{"formula": "a-InGaZnO (In:Ga:Zn = 3:2:1)", "case": "In atom (bonded to 6 O at 2.14 to 2.34 Å), no defects, quench #6", "xc": "r2SCAN meta-GGA", "remark": "such values missed their lab check, which had only other elements; a learned potential made the glass", "¹¹⁵In quadrupolar coupling constant C_Q [MHz]": 143, "electric field gradient asymmetry parameter": 0.73}
{"formula": "amorphous In-Ga-Zn oxide (In:Ga:Zn = 2:3:1)", "case": "In atom (with a share of the trapped electrons; neighbours O at 2.13, 2.14, 2.17 and 2.19 Å; nearest metal In at 2.72 Å; 1.77 Å from the defect) at an O vacancy (charge 0; the missing O was bonded to 3 In; nearest metals In at 1.8 Å, In at 2.0 Å, In at 2.5 Å, Zn at 3.4 Å and Ga at 3.5 Å)", "xc": "LAK on r2SCAN geometries", "remark": "such values missed their lab check, which had only other elements; a learned potential made the glass", "¹¹⁵In quadrupolar coupling constant C_Q [MHz]": 272, "electric field gradient asymmetry parameter": 0.25}
{"formula": "amorphous In-Zn mixed oxide with a molar In-to-Zn ratio of 5:1", "case": "In atom (bonded to 5 O; 2.69 Å from the defect) at an O vacancy (charge +2; the missing O was bonded to 4 In; nearest metals In at 2.3 Å, In at 2.7 Å, In at 2.7 Å, In at 2.8 Å and In at 3.4 Å)", "xc": "HSE06 on r2SCAN geometries", "remark": "such values missed their lab check, which had only other elements; a learned potential made the glass", "¹¹⁵In quadrupolar coupling constant C_Q [MHz]": 258}
{"formula": "amorphous In-Ga mixed oxide with a molar In-to-Ga ratio of 2:1", "case": "In atom (bonded to 5 O at 2.08 to 2.24 Å), no defects, quench #3", "xc": "r2SCAN meta-GGA", "remark": "such values missed their lab check, which had only other elements; a learned potential made the glass", "¹¹⁵In quadrupolar coupling constant C_Q [MHz]": 153, "electric field gradient asymmetry parameter": 0.29}
{"formula": "amorphous In-Ga mixed oxide with a molar In-to-Ga ratio of 3:1", "case": "In atom (neighbours O at 2.06, 2.16, 2.23 and 2.27 Å; H at 1.87 Å; nearest metal In at 3.13 Å; 1.87 Å from the defect) at an O vacancy with one H 2.3 Å away (charge -1; as H on metal; the missing O was bonded to 3 In; the metals nearest to the vacant site are In at 1.3 Å, In at 2.0 Å, In at 2.5 Å, In at 3.7 Å and In at 3.8 Å)", "xc": "HSE06 on r2SCAN geometries", "remark": "such values missed their lab check, which had only other elements; a learned potential made the glass; the structure isn't a minimum in HSE06; it may ionize in a larger cell; metals trap two of the electrons, and in HSE06 such forms are almost never as stable as charge +1; the sign means little, as η is near 1", "¹¹⁵In quadrupolar coupling constant C_Q [MHz]": 297, "electric field gradient asymmetry parameter": 0.89}
{"formula": "amorphous In-Zn mixed oxide with a molar In-to-Zn ratio of 2:1", "case": "In atom (neighbours O at 2.07, 2.07, 2.08, 2.09 and 2.18 Å; nearest metal Zn at 3.22 Å; 2.63 Å from the defect) at interstitial H (charge +1; as a hydroxyl; nearest metals Zn at 2.4 Å, In at 2.6 Å, In at 2.7 Å, In at 2.7 Å and Zn at 3.0 Å)", "xc": "r2SCAN meta-GGA", "remark": "such values missed their lab check, which had only other elements; a learned potential made the glass; includes a lasting rearrangement of the glass", "¹¹⁵In quadrupolar coupling constant C_Q [MHz]": 169, "electric field gradient asymmetry parameter": 0.63}
{"formula": "amorphous In-Ga mixed oxide with a molar In-to-Ga ratio of 1:1", "case": "In atom (bonded to 5 O; to 6 O without the defect; 3.99 Å from the defect) at an O vacancy holding one H (charge -1; as H on metal; the missing O was bonded to 1 In and 2 Ga; nearest metals Ga at 1.7 Å, In at 2.0 Å, Ga at 3.0 Å, Ga at 3.5 Å and Ga at 3.5 Å)", "xc": "r2SCAN meta-GGA", "remark": "such values missed their lab check, which had only other elements; a learned potential made the glass; it may ionize in a larger cell; metals trap two of the electrons, and in HSE06 such forms are almost never as stable as charge +1; includes a lasting rearrangement of the glass", "¹¹⁵In quadrupolar coupling constant C_Q [MHz]": 291, "electric field gradient asymmetry parameter": 0.22}
{"formula": "a-InGaZnO (In:Ga:Zn = 3:1:1)", "case": "In atom (bonded to 5 O; 3.31 Å from the defect) at interstitial H (charge -1; as H on metal; nearest metals In at 1.8 Å, In at 1.9 Å, In at 3.1 Å, In at 3.3 Å and Ga at 3.4 Å)", "xc": "LAK on r2SCAN geometries", "remark": "such values missed their lab check, which had only other elements; a learned potential made the glass; usually not the lowest form at this charge", "¹¹⁵In quadrupolar coupling constant C_Q [MHz]": 225}